Computed values

When the reaction MoCl5 → MoCl4* + Cl* at a full inhibitor layer of trichloro(propyl)silane (bound by Si(nPr)Cl3 → SiC3H7* + 3 Cl*; 1.3 per nm²) on bare W(110) (1.48 nm² cell, gas at 10 Pa) is calculated with transition-state theory on rev-vdW-DF2//r2SCAN+rVV10 (remark: not checked against measurements; from a constrained structure, not a true saddle; the inhibitors move aside, over an unknown barrier; with estimated vibrations), the log10 of the reactive uptake coefficient at 400 °C is 0.0.

We ran transition-state theory on r2SCAN+rVV10 on the reaction [C3H7O]* + Ru(EtCp)2 → EtCp* + [C3H7O]Ru(EtCp) (Ru(EtCp)2 = bis(ethylcyclopentadienyl)ruthenium) at a full inhibitor layer of isopropanol (bound by iPrOH → C3H7O* + ½ H2; 5.0 per nm²) on bare TiN(100) surface (in-plane cell area 1.78 nm², pressure of the gas 10 Pa) (remark: not checked against measurements; from a constrained structure, not a true saddle; with estimated vibrations) and found that its log10 of the reactive uptake coefficient at 250 °C is -84.4.

When the gas-phase reaction Ru(C2H5)Cp(CO) + C6H5OH → RuH(OC6H5)(C2H5)Cp(CO) (second reactant: a molecular model of a phenolic hydroxyl; surface modeled: an oxidised carbon mask, or a resist) is calculated with transition-state theory with Eckart tunneling on ωB97M-V//ωB97X-D3(BJ) (remark: not checked against measurements), the high-pressure-limit log₁₀(reaction efficiency per collision) at 100 °C is -18.4, the high-pressure-limit log₁₀(reaction efficiency per collision) at 200 °C is -15.9, the high-pressure-limit log₁₀(reaction efficiency per collision) at 300 °C is -14.3 and the high-pressure-limit log₁₀(reaction efficiency per collision) at 400 °C is -13.2.

We ran transition-state theory with Eckart tunneling on ωB97M-V//ωB97X-D3(BJ) on CH₃OH oxidative addition at the rhodium center of Rh(acac)(CO) yielding RhH(CH₃O)(acac)(CO) in the gas phase (acac: acetylacetonate) (remark: this method missed its lab check on rates; may be far slower at low pressure) and found that its high-pressure-limit log₁₀(reaction efficiency per collision) at 100 °C is -7.8, its high-pressure-limit log₁₀(reaction efficiency per collision) at 200 °C is -7.4, its high-pressure-limit log₁₀(reaction efficiency per collision) at 300 °C is -7.0 and its high-pressure-limit log₁₀(reaction efficiency per collision) at 400 °C is -6.8.

When the gas-phase ligand exchange SiH3N(CH3)2 + Al(CH3)2Cl → SiH2ClN(CH3)2 + AlH(CH3)2 is calculated with transition-state theory with Eckart tunneling on ωB97M-V//ωB97X-D3(BJ) (remark: not checked against measurements), the high-pressure-limit log₁₀(reaction efficiency per collision) at 100 °C is -12.8, the high-pressure-limit log₁₀(reaction efficiency per collision) at 200 °C is -11.5, the high-pressure-limit log₁₀(reaction efficiency per collision) at 300 °C is -10.7 and the high-pressure-limit log₁₀(reaction efficiency per collision) at 400 °C is -10.0.

We ran transition-state theory with Eckart tunneling on ωB97M-V//ωB97X-D3(BJ) on the abstraction reaction AlF₃ + SiH₃ → AlF₂ + SiH₃F in the gas phase and found that its high-pressure-limit log₁₀(reaction efficiency per collision) at 100 °C is -5.8, its high-pressure-limit log₁₀(reaction efficiency per collision) at 200 °C is -5.3, its high-pressure-limit log₁₀(reaction efficiency per collision) at 300 °C is -5.0 and its high-pressure-limit log₁₀(reaction efficiency per collision) at 400 °C is -4.7.

We ran transition-state theory with Eckart tunneling on ωB97M-V//ωB97X-D3(BJ) on the gas-phase protolysis Pt(MeCp)(CH3)3 + CH3CH(CH3)OH → Pt(CH3CH(CH3)O)(MeCp)(CH3)2 + CH4 (remark: this method missed its lab check on rates) and found that its high-pressure-limit log₁₀(reaction efficiency per collision) at 100 °C is -31.9, its high-pressure-limit log₁₀(reaction efficiency per collision) at 200 °C is -26.7, its high-pressure-limit log₁₀(reaction efficiency per collision) at 300 °C is -23.3 and its high-pressure-limit log₁₀(reaction efficiency per collision) at 400 °C is -20.9.

We ran transition-state theory with Eckart tunneling on ωB97M-V//ωB97X-D3(BJ) on PtCl₂(CO) + SiH₄ → PtH(SiH₃)Cl₂(CO) (gas phase, oxidative addition) (remark: this method missed its lab check on rates; in ωB97M-V at 300 °C it's limited by collisions, so only an upper bound; part of the path wasn't followed, so the barrier may be higher; overstated, as the saddle lies below the reactants; may be far slower at low pressure) and found that its high-pressure-limit log₁₀(reaction efficiency per collision) at 100 °C is 0.0, its high-pressure-limit log₁₀(reaction efficiency per collision) at 200 °C is 0.0, its high-pressure-limit log₁₀(reaction efficiency per collision) at 300 °C is 0.0 and its high-pressure-limit log₁₀(reaction efficiency per collision) at 400 °C is 0.0.

When the reaction [C4H9O3P]H* + MoCl5 → [C4H9O3P]MoCl4* + HCl at a full inhibitor layer of butylphosphonic acid (bound by BuPO3H2 + OH* → PC4H10O3* + H2O; 1.4 per nm²) on amorphous WO₃ with an OH density of 4.1 nm⁻², as a model of native W oxide (in-plane cell area 1.46 nm², pressure of the gas 10 Pa) is calculated with transition-state theory on optB88-vdW//r2SCAN+rVV10 (remark: not checked against measurements; no saddle was found; one patch of a glass that a learned potential made; the products lie above the transition state; with estimated vibrations), the log10 of the reactive uptake coefficient at 400 °C is -3.7.

When Rh(CH₂CHCH₂)(CO)₂ + SiH₂Cl₂ → Rh(CH₂CHCH₂)(SiH₂Cl)Cl(CO)₂ (gas phase, oxidative addition) is calculated with transition-state theory with Eckart tunneling on ωB97M-V//ωB97X-D3(BJ) (remark: this method missed its lab check on rates; may be far slower at low pressure), the high-pressure-limit log₁₀(reaction efficiency per collision) at 100 °C is -16.0, the high-pressure-limit log₁₀(reaction efficiency per collision) at 200 °C is -13.9, the high-pressure-limit log₁₀(reaction efficiency per collision) at 300 °C is -12.5 and the high-pressure-limit log₁₀(reaction efficiency per collision) at 400 °C is -11.5.

When the gas-phase conversion of WCl₅ to W(NH₂NH)Cl₄ via protonolysis by N₂H₄ with release of HCl is calculated with transition-state theory with Eckart tunneling on ωB97M-V//ωB97X-D3(BJ) (remark: this method missed its lab check on rates; a lower saddle may exist; a far lower saddle may exist; overstated, as the saddle lies below the reactants; strong spin-orbit coupling is left out), the high-pressure-limit log₁₀(reaction efficiency per collision) at 100 °C is -1.7, the high-pressure-limit log₁₀(reaction efficiency per collision) at 200 °C is -2.7, the high-pressure-limit log₁₀(reaction efficiency per collision) at 300 °C is -3.3 and the high-pressure-limit log₁₀(reaction efficiency per collision) at 400 °C is -3.7.

We ran transition-state theory with Eckart tunneling on ωB97M-V//ωB97X-D3(BJ) on the gas-phase reaction MoOF4 + Si(NH2)(OSiH3)3 → MoO(NHSi(OSiH3)3)F3 + HF (second reactant: a molecular model of an amino group on oxide; surface modeled: silicon oxynitride) (remark: not checked against measurements) and found that its high-pressure-limit log₁₀(reaction efficiency per collision) at 100 °C is -9.4, its high-pressure-limit log₁₀(reaction efficiency per collision) at 200 °C is -8.8, its high-pressure-limit log₁₀(reaction efficiency per collision) at 300 °C is -8.4 and its high-pressure-limit log₁₀(reaction efficiency per collision) at 400 °C is -8.1.

We ran transition-state theory with Eckart tunneling on ωB97M-V//ωB97X-D3(BJ) on Pt(CH₃)₂ + SiH₂Cl₂ → Pt(SiH₂Cl)(CH₃)₂Cl (gas phase, oxidative addition) (remark: this method missed its lab check on rates; overstated, as the saddle lies below the reactants; may be far slower at low pressure) and found that its high-pressure-limit log₁₀(reaction efficiency per collision) at 100 °C is 0.0, its high-pressure-limit log₁₀(reaction efficiency per collision) at 200 °C is -0.4, its high-pressure-limit log₁₀(reaction efficiency per collision) at 300 °C is -1.2 and its high-pressure-limit log₁₀(reaction efficiency per collision) at 400 °C is -1.8.

We ran transition-state theory on optB88-vdW//r2SCAN+rVV10 on the reaction N-H* + Hf(NMe2)4 → N-Hf(NMe2)3* + HNMe2 (Hf(NMe2)4 = tetrakis(dimethylamido)hafnium) on a-Si₃N₄ surface bearing 4.3 NH₂ groups and 4.3 NH groups per nm² (in-plane cell area 1.16 nm², pressure of the gas 10 Pa) (remark: r2SCAN+rVV10 missed its lab check on sticking probabilities; crowded by its periodic images; its edge-sharing tetrahedra may be unusually reactive; one patch of a glass that a learned potential made; the slab has a lower form) and found that its log10 of the reactive uptake coefficient at 250 °C is -1.9.

We ran transition-state theory with Eckart tunneling on ωB97M-V//ωB97X-D3(BJ) on the gas-phase reaction Si(CH3)3(OCH3) + Si(OH)(NH2)3 → Si(CH3)3(OSi(NH2)3) + CH3OH (second reactant: a molecular model of a silanol on nitride; surface modeled: silicon nitride) (remark: not checked against measurements) and found that its high-pressure-limit log₁₀(reaction efficiency per collision) at 100 °C is -22.3, its high-pressure-limit log₁₀(reaction efficiency per collision) at 200 °C is -19.2, its high-pressure-limit log₁₀(reaction efficiency per collision) at 300 °C is -17.2 and its high-pressure-limit log₁₀(reaction efficiency per collision) at 400 °C is -15.7.

We ran transition-state theory on r2SCAN+rVV10 on the reaction [C4H10O3P]* + Mo(PhEt)2 → [C4H10O3P]Mo(PhEt)* + PhEt (Mo(PhEt)2 = bis(ethylbenzene)molybdenum) at a full inhibitor layer of butylphosphonic acid (bound by BuPO3H2 + OH* → PC4H10O3* + H2O; 5.4 per nm²) on amorphous Al₂O₃ with 7.2 OH per 100 Å² of surface (in-plane cell area 1.11 nm², pressure of the gas 10 Pa) (remark: not checked against measurements; from a constrained structure, not a true saddle; one patch of a glass that a learned potential made; the constraint may raise the top; the reference layer relaxed to a lower form; the slab has a lower form; with estimated vibrations) and found that its log10 of the reactive uptake coefficient at 250 °C is -37.3.

When the O-atom transfer WO₂Cl₂(g) + CO(g) → WOCl₂(g) + CO₂(g) is calculated with transition-state theory with Eckart tunneling on ωB97M-V//ωB97X-D3(BJ) (remark: this method missed its lab check on rates; needs a change of spin, so may be far slower; strong spin-orbit coupling is left out), the log10 of the singlet-channel reaction efficiency k/k_coll at 100 °C in the high-pressure limit is -20.7, the log10 of the singlet-channel reaction efficiency k/k_coll at 200 °C in the high-pressure limit is -17.2, the log10 of the singlet-channel reaction efficiency k/k_coll at 300 °C in the high-pressure limit is -14.9 and the log10 of the singlet-channel reaction efficiency k/k_coll at 400 °C in the high-pressure limit is -13.3.

When the reaction [C2F3O2]* + Ru(tmm)(CO)3 → [C2F3O2]Ru(tmm)(CO)2* + CO (Ru(tmm)(CO)3 = tricarbonyl(trimethylenemethane)ruthenium) at a full inhibitor layer of CF3COOH (bound by CF3COOH → C2O2F3* + ½ H2; 6.1 per nm²), less one molecule per cell, on clean Cu(111) (in-plane cell area 1.48 nm², pressure of the gas 10 Pa) is calculated with transition-state theory on rev-vdW-DF2//r2SCAN+rVV10 (remark: not checked against measurements; no saddle was found; the products lie above the transition state; with estimated vibrations), the log10 of the reactive uptake coefficient at 250 °C is -23.7.

When the reaction TaCl5 → TaCl2* + Cl* + Cl* + Cl* (in which further bonds part too) on clean Mo(110) (in-plane cell area 1.12 nm², pressure of the gas 10 Pa) is calculated with transition-state theory on optB88-vdW//r2SCAN+rVV10 (remark: r2SCAN+rVV10 missed its lab check on sticking probabilities; a higher saddle may lie on the way; an upper limit; no saddle was found), the log10 of the reactive uptake coefficient at 250 °C is 0.0.

We ran transition-state theory with Eckart tunneling on ωB97M-V//ωB97X-D3(BJ) on the gas-phase protolysis SiH2Cl2 + (CH3)2NNH2 → SiHCl2NHN(CH3)2 + H2 (remark: this method missed its lab check on rates) and found that its high-pressure-limit log₁₀(reaction efficiency per collision) at 100 °C is -24.7, its high-pressure-limit log₁₀(reaction efficiency per collision) at 200 °C is -20.9, its high-pressure-limit log₁₀(reaction efficiency per collision) at 300 °C is -18.4 and its high-pressure-limit log₁₀(reaction efficiency per collision) at 400 °C is -16.6.

We ran transition-state theory with Eckart tunneling on ωB97M-V//ωB97X-D3(BJ) on the homogeneous gas-phase silylation step NbI₅ + SiH₄ → Nb(SiH₃)I₄ + HI (remark: not checked against measurements) and found that its high-pressure-limit log₁₀(reaction efficiency per collision) at 100 °C is -16.8, its high-pressure-limit log₁₀(reaction efficiency per collision) at 200 °C is -14.1, its high-pressure-limit log₁₀(reaction efficiency per collision) at 300 °C is -12.4 and its high-pressure-limit log₁₀(reaction efficiency per collision) at 400 °C is -11.1.

When the bimolecular gas-phase exchange WOCl₄ + SiH₂Cl₂ → WH(O)Cl₃ + SiHCl₃ is calculated with transition-state theory with Eckart tunneling on ωB97M-V//ωB97X-D3(BJ) (remark: not checked against measurements), the high-pressure-limit log₁₀(reaction efficiency per collision) at 100 °C is -16.2, the high-pressure-limit log₁₀(reaction efficiency per collision) at 200 °C is -14.0, the high-pressure-limit log₁₀(reaction efficiency per collision) at 300 °C is -12.6 and the high-pressure-limit log₁₀(reaction efficiency per collision) at 400 °C is -11.6.

We ran transition-state theory with Eckart tunneling on ωB97M-V//ωB97X-D3(BJ) on the gas-phase conversion of SiCl₄ to SiCl₃NHC(CH₃)₃ via protonolysis by (CH₃)₃CNH₂ with release of HCl (remark: this method missed its lab check on rates) and found that its high-pressure-limit log₁₀(reaction efficiency per collision) at 100 °C is -13.1, its high-pressure-limit log₁₀(reaction efficiency per collision) at 200 °C is -11.6, its high-pressure-limit log₁₀(reaction efficiency per collision) at 300 °C is -10.6 and its high-pressure-limit log₁₀(reaction efficiency per collision) at 400 °C is -9.9.

We ran transition-state theory with Eckart tunneling on ωB97M-V//ωB97X-D3(BJ) on the gas-phase addition of Si₂H₆ to MoO₂Br₂ to form MoO(SiH₃O)(SiH₃)Br₂ (remark: not checked against measurements; may be far slower at low pressure) and found that its high-pressure-limit log₁₀(reaction efficiency per collision) at 100 °C is -24.9, its high-pressure-limit log₁₀(reaction efficiency per collision) at 200 °C is -20.9, its high-pressure-limit log₁₀(reaction efficiency per collision) at 300 °C is -18.3 and its high-pressure-limit log₁₀(reaction efficiency per collision) at 400 °C is -16.4.